PBEsol run on strontium titanium trioxide (SrTiO3) (R-3c, rhombohedral) finished: frequency of the lowest Γ-point optical mode (negative values denote imaginary frequencies) = -62.66 1/cm